[r2SCAN] BaZrSe2 in P4/mmm, No. 123: calculated bandgap = 0.0 eV
[G0W0@r2SCAN] RbHClF in Ima2, No. 46: smallest direct quasiparticle gap from G0W0 on top of r2SCAN = 8.62 eV, difference between the direct and fundamental band gaps (G0W0 from r2SCAN) = 0.00 eV